First-principles data

According to PBEsol on HSE06 geometries, the (Ga$_\text{Al}$–Cu$_\text{i}$) defect complex in corundum (Al$_2$O$_3$) (charge 0, spin 1/2, about C3 symmetry, nucleus: Cu with 1 Ga at 2.10 Å, 6 O at 2.12 to 2.17 Å and 1 Al at 2.28 Å, part of the defect, 2.1 Å from the atom with the most spin) (remark: this charge is never the stable one) has a Voronoi atomic spin population ρ of 0.163 electrons.

At the DFT (PBEsol) level, Y on Hf's site in a stack of monoclinic HfO$_2$(010) between TiN(001) electrodes with 7.5 more O per nm² (3.1 Å from the electrode's outer plane at interface 1, in the monoclinic HfO2, at a site bonded to 7 O, 9.4×10¹³ per cm²) (remark: one site in one model; includes a wider rearrangement of the stack; not checked against measurements) shows an E$_f$ at the electrode's Fermi level vs. hcp Y and hcp Hf of 0.58 eV.

According to RPBE//rev-vdW-DF2, the reaction Ti(CH3CH(CH3)O)4* + H* → Ti(CH3CH(CH3)O)3* + CH3CH(CH3)OH* on Si/Ti-terminated Ti5Si3(0001) (remark: the program warned about an electronic state; the saddle is only one stage's, and another may be higher; a much lower path may exist; DFT didn't follow the whole path) has an E$_{TS}$ − E$_{IS}$, with the reactants adsorbed separately as the initial state of 2.93 eV.

At the LAK on r²SCAN geometries level, a Zn atom (bonded to 4 O; to 5 O without the defect; 2.67 Å from the defect) at interstitial H (charge -1; as H on metal; nearest metals Zn at 1.7 Å, In at 2.0 Å, Zn at 2.7 Å, In at 2.8 Å and Zn at 2.9 Å) in non-crystalline In-Zn oxide of metal composition In:Zn = 1:2 (remark: such values missed their lab check; a learned potential made the glass; usually not the lowest form at this charge; includes a lasting rearrangement of the glass; the sign means little, as η is near 1) shows a zinc-67 quadrupolar coupling C_Q of -18.5 MHz.

According to harmonic transition-state theory on rev-vdW-DF2, the decomposition of surface-bound Ir(CH$_2$CHCH$_2$)$_3$ to surface-bound Ir(CH$_2$CHCH$_2$)$_2$(CH$_2$CCH$_2$) and H on Ir(211) already carrying 5.5 H adatoms per nm² (1.82 nm² cell) (remark: this method missed its lab check on clean surfaces' barriers; may be too fast, as any rise to the separated fragments isn't counted) has a log10 k$_{fwd}$ (s⁻¹) at 200 °C of 6.2, a log10 k$_{fwd}$ (s⁻¹) at 300 °C of 7.3 and a log10 k$_{fwd}$ (s⁻¹) at 400 °C of 8.1.

At the DFT (r2SCAN) level, Ir substituting for Si at an undissociated 60° dislocation in Si in Fd$\bar{3}$m (Burgers vector 1/2⟨110⟩, line along ⟨110⟩, glide plane (111), core structure: glide set, with a 5/7 ring and its core atoms paired along the line, one defect per 15.4 Å of line) (remark: this method missed its lab check; the clean dislocation would itself be charged) shows a dislocation binding energy with the Fermi level at the middle of the band gap, positive if attractive, defect charge +1 in the bulk and -1 at the dislocation core of 0.97 eV.

According to LC-ωPBE-D3(BJ)/SMD//B3LYP-D4 with no outer waters, the aqueous conversion of [NiI2(H2O)4] (octahedral, triplet) to [NiI2(H2O)3] (square pyramidal, triplet) (balanced by liquid water) (remark: not checked against measurements) has a standard Gibbs energy change (ΔG°, 25 °C) of 14.8 kJ mol⁻¹.

At the RPBE//rev-vdW-DF2 level, cleavage of iodine from surface-bound SiHI, with SiH and I both staying adsorbed, on Mo$_5$Si$_3$(110) terminated by silicon (remark: not checked against measurements) shows a ΔE$_{rxn}$ (species adsorbed separately) of -0.47 eV.

According to rev-vdW-DF2, Al(CH$_2$CHCH$_2$)(C$_2$H$_5$)* → Al(CH$_2$CHCH$_2$)* + C$_2$H$_5$* on Al-terminated Ni$_2$Al$_3$(10$\bar{1}$1) (remark: the saddle has no imaginary mode on a rigid slab; the barrier may be too low, as DFT didn't follow the whole path) has a d$_{TS}$(Al-C), breaking bond of 2.67 Å, a net Bader charge of the adsorbate at the transition state of -0.70 e and a ZPE difference between transition state and initial state of -0.01 eV.

At the r²SCAN-D4//ωB97X-D3(BJ) level, gas-phase silyl group transfer between GeH$_4$ and SiHCl$_3$ producing GeH$_3$SiCl$_3$ and H$_2$ (remark: not checked against measurements) shows an enthalpic barrier at 298 K from infinitely separated reactants along the singlet reaction path of 250.4 kJ mol⁻¹.

According to rev-vdW-DF2, the atomic N adsorbate on the Al-terminated Al$_3$Ta (110) facet (the most weakly bound atom of an adsorbed layer of 4.3 N atoms/nm² (3 per cell), with the others left on the surface, most stable site) has a N height above the topmost atoms of the clean surface of 0.10 Å, a d$_{min}$(N–Al) of 1.87 Å, a d$_{min}$(N–Ta) of 2.12 Å, a distance from N to its nearest N neighbor in the adlayer of 3.15 Å and a Bader net atomic charge Q(N) of -2.20 e.

At the DFT (r2SCAN) level, NbSi$_2$ in P6$_2$22 (C40 structure, in tension along [10-10], other stresses relaxed) shows a Nb-Si bond length (most elongated bond of this type) under a tensile strain of 0% of 2.838 Å, a Nb-Si bond length (most elongated bond of this type) under a tensile strain of 1% of 2.869 Å, a Nb-Si bond length (most elongated bond of this type) under a tensile strain of 2.5% of 2.915 Å, a Nb-Si bond length (most elongated bond of this type) under a tensile strain of 5% of 2.995 Å, a Nb-Si bond length (most elongated bond of this type) under a tensile strain of 7.5% of 3.079 Å and a Nb-Si bond length (most elongated bond of this type) under a tensile strain of 10% of 3.170 Å.

At the DFT (r2SCAN) level, Pt at the coincidence interface of Mo(110) with bcc Ta(110) (one solute atom per 0.63 nm², matched at 9:8 surface cells, rotated by 19.5°, Ta strained by 1.1% and 1.1%) (remark: this method missed its lab check; an idealized interface, with no sites tried inside the Ta; an atom of the conductor has entered the other material) shows a Rice-Wang ΔW$_{sep}$ per solute, solute retained on the cleaved Mo surface (< 0 embrittling) of -0.59 eV and a change in the Griffith work of interfacial separation due to the solute (solute on the Mo fracture surface) of -0.15 J/m².

At the binary-encounter-Bethe (BEB) theory on G0W0 levels//ωB97X-D3(BJ) level, gaseous PtCp2 (name: bis(cyclopentadienyl)platinum) (remark: not checked against measurements) shows an electron-impact TICS at 50 eV of 32.2 Å², an electron-impact TICS at 70 eV of 33.5 Å², an electron-impact TICS at 100 eV of 32.2 Å², an electron-impact TICS at 200 eV of 25.2 Å², an electron-impact TICS at 500 eV of 14.7 Å² and an electron-impact TICS at 1000 eV of 8.90 Å².

At the r²SCAN on r²SCAN+rVV10 geometries level, a Ti atom (in C6H18N3Ti; bonded to 3 N, and to P of the surface) of the adsorbed product of the step Ti(NMe2)4 → Ti(NMe2)3* + NMe2* on bare InP(110) (coverage 0.68 per nm²) (remark: the product may have lower forms; less sure, as electrons probably drifted into a level that the hole pulls down) shows a Bader charge of Ti with the core hole (hole charge included) of 1.57 e and an increase in the adsorbate's Bader electron population with the core hole (an overestimate of the charge transfer) of 0.63.

At the RPBE//r²SCAN+rVV10 level, the reaction O-H* + O-Ti(OEt)3* → (O)2Ti(OEt)2* + EtOH (later ligand exchange; following O-H* + Ti(OEt)4 → O-Ti(OEt)3* + EtOH; the grafted Ti is bonded to one O of the surface) on amorphous SiO2 with 4.1 OH per nm² (1.45 nm² cell) (remark: not checked against measurements; may be largely strain; one patch of a glass that a learned potential made) shows a reaction energy to the separated products of 0.50 eV, an energy change to the adsorbed products, before desorption of 0.57 eV and an energy cost of releasing the product molecule from the surface into the gas phase of -0.08 eV.

At the DFT (r2SCAN) level, N$_\text{O}$ in rhombohedral perovskite LaAlO$_3$ (charge +3, C1 symmetry, local vibrational mode: the 3rd highest of 3 found about its light atoms) (remark: its lab check passed, but had no case like this; may lie within the host's longitudinal optical band) shows a vibrational frequency in the harmonic approximation of 776 1/cm.

According to r²SCAN on HSE06 geometries, the (Sc$_\text{Hf}$–Ta$_\text{Hf}$) defect complex in baddeleyite-type HfO$_2$ (charge -1, spin 1/2, about C1 symmetry, nucleus: Hf with 7 O at 2.05 to 2.25 Å, 3.44 Å from the atom with the most spin) has a Voronoi atomic spin population ρ of 0.012 electrons.

According to r²SCAN + transition-state theory with a kT/h prefactor, an N vacancy near the interface of SiO2 on the polar faces of GaN (0.7 Å into the GaN from interface 2, the N face, (000-1), of GaN against SiO2, total charge +1, reaction: among the atoms of the N vacancy + H2, a step that breaks Ga-H and Si-H and forms Ga-H and Si-H) (remark: one path at one site in one model; a more direct path may be much lower; not checked against measurements) has a log10(k$_{forward}$ [s⁻¹]), ZPE included, at 125 °C of 1.8 and a log10(k$_{forward}$ [s⁻¹]), ZPE included, at 400 °C of 6.6.

At the DFT (r2SCAN) level, a Zn atom (bonded to 4 O; 2.90 Å from the defect) at an O vacancy holding two H (charge +2; as one H on metal and a hydroxyl; the missing O was bonded to 4 Zn; nearest metals Zn at 1.7 Å, Zn at 2.0 Å, Zn at 2.2 Å, Zn at 2.6 Å and In at 3.1 Å) in amorphous In-Zn oxide (In:Zn = 1:5) (remark: such values missed their lab check; a learned potential made the glass; includes a lasting rearrangement of the glass) shows a zinc-67 quadrupolar coupling C_Q of 30.9 MHz and a η$_Q$ of 0.61.

According to hybrid DFT (HSE06), C_O-H complex near the a-Al$_2$O$_3$/a-InGaZnO$_4$ interface (6.9 Å into the amorphous InGaZnO4 from interface 1) (remark: one site in one model; its depth differs with its charge) has a total spin moment in charge state +4 of 1 Bohr magnetons and a largest local magnetic moment by Hirshfeld analysis, on C, charge state +4 of 0.40 Bohr magnetons.

According to r²SCAN ΔSCF on r²SCAN+rVV10 geometries, a surface Pt atom (bonded to 2 H and 9 Pt; 0.1 Å above the adsorbate-free surface's top heavy atom) beside reacted SiH4 (split into SiH (on Pt) and 3 × H (on Pt)) on adsorbate-free Pt(111) (coverage 0.94 per nm²) (remark: its lab check passed, but had no case like this; other products may be lower) has a Pt 4f7/2 core-level binding energy relative to E$_F$ (calibrated against one experimental peak) of 71.03 eV, a Pt 4f7/2 core-level shift with respect to the substrate line of -0.03 eV, an initial-state Pt 4f7/2 chemical shift referenced to the substrate signal of -0.31 eV and a final-state contribution to the Pt 4f7/2 core-level shift relative to the substrate peak of 0.28 eV.

At the PBE0-D3(BJ)/SMD//B3LYP-D4 with no outer waters level, the aqueous conversion of [Ca(C2O4)(OH)(H2O)6]⁻ (distorted dodecahedral, singlet, ligand bound by 1 carboxyl O) to [Ca(C2O4)(OH)(H2O)5]⁻ (capped trigonal prismatic, singlet, ligand bound by 1 carboxyl O) (balanced by liquid water; ligand, in any protonation state: oxalate) (remark: not checked against measurements) shows a standard Gibbs energy change (ΔG°, 25 °C) of -6.1 kJ mol⁻¹.

At the PBE0-D3(BJ)//ωB97X-D3(BJ) level, the post-reactive complex for Ta(CH$_3$)$_2$I$_3$ + Al(CH$_3$)$_3$ → Ta(CH$_3$)$_3$I$_2$ + Al(CH$_3$)$_2$I (ligand exchange, gas phase) (singlet) (remark: not checked against measurements) shows a H − H(separated reactants) at 298 K of -72.1 kJ mol⁻¹.

According to DFT (r2SCAN), tetragonal (P42/nmc) HfO2 with La on 12.5% of the cation sites and compensating vacancies on 3.12% of the O sites, with the dopants clustered on neighbouring sites (stress-free, Hf28La4O62 cell) (remark: the same calculation in r2SCAN+rVV10 missed its lab check; the polar phase is strongly distorted; the tetragonal cell is distorted, and is tetragonal only on average) has an energy relative to the polar orthorhombic Pca2_1 phase of -13.7 meV per formula unit.

According to r²SCAN+rVV10//rev-vdW-DF2, the Si$_2$Cl$_6$* → 2SiCl$_3$* step on Si-terminated CoSi$_2$(111) + 8.1 Cl/nm² (1.12 nm² cell) (remark: the same calculation in rev-vdW-DF2 missed its lab check on clean surfaces' barriers; the barrier may be too high, as the path starts above the reactants' lowest state; the layer rearranges into a higher form than its reference, and a lower one may exist; only an estimate, as no saddle converged; the clean surface's value is doubtful; further bonds break past the saddle) has a transition-state destabilization relative to the clean surface, both energies referenced to the gas (positive = less stable) of 4.49 eV.

According to rev-vdW-DF2, atomic Si on the Cu(110) surface (1.8 Si atoms/nm², most stable site) has a Si height above the topmost atoms of the clean surface of 1.07 Å, a d$_{min}$(Si–Cu) of 2.38 Å and a Bader net atomic charge Q(Si) of 0.14 e.

At the rev-vdW-DF2 level, solid Al3(CH2SiMe3)6H3 (CH2SiMe3 has SMILES C[Si](C)(C)[CH2-]) (molecular crystal, space group P21/c, 4 formula units per primitive cell, an ordered model of a disordered crystal) shows an Al-C bond length (avg.) of 1.963 Å, a shortest intermolecular d(H···H) of 2.19 Å, a smallest intermolecular C–H separation of 2.77 Å and a smallest intermolecular Si–H separation of 3.42 Å.

According to PBEsol on r²SCAN geometries, Pd migration by the vacancy mechanism in MoSi2 in I4/mmm (on Si's site, paired with a vacancy of Si) (remark: not checked against measurements; an upper bound; activation energies built on it missed their lab check) has a migration energy in the (001) plane of 0.85 eV, an upper bound on the 3D migration barrier of 2.55 eV and an energy of the highest solute–vacancy exchange transition state above the lowest-energy solute–vacancy pair of 0.29 eV.

According to CCSD(T)//ωB97X-D3(BJ), the formation of TiCl$_3$ and GeH$_3$Cl from TiCl$_4$ and GeH$_3$ via gas-phase abstraction (remark: the same calculation in ωB97M-V missed its lab check on transition metals' reaction enthalpies) has a heat of reaction ΔH at 298 K of -35.6 kJ mol⁻¹.

According to harmonic transition-state theory on rev-vdW-DF2, the step in which adsorbed CH$_3$ and adsorbed O react to give adsorbed CH$_2$ and adsorbed OH on Rh(100) (remark: this method missed its lab check on barriers) has a base-10 logarithm of the per-site forward rate constant in s⁻¹ at 200 °C and unit coverages of 3.2, a base-10 logarithm of the per-site forward rate constant in s⁻¹ at 300 °C and unit coverages of 4.8, a base-10 logarithm of the per-site forward rate constant in s⁻¹ at 400 °C and unit coverages of 5.8 and a log10 of the reverse rate constant in s⁻¹ at 300 °C, per site at unit coverages of 2.8.

At the rev-vdW-DF2 level, the reaction CuI* → Cu* + I* on Al/Cu-terminated η2-CuAl(001) (axes b < c < a) (remark: this method puts whole depositions too far uphill) shows a ΔE$_{rxn}$ (species adsorbed separately) of 0.29 eV.